{"formula": "ordered Ge0.25Si0.75", "sg": "P-4m2, #115", "case": "Ge-site Ni, ordered alloy", "xc": "DD-RSH-CAM", "remark": "this charge state isn't settled", "minimum Ni–Si interatomic distance in charge state +1 [Å]": 2.42, "off-centre displacement of the Ni atom at charge +1 [Å]": 0.13}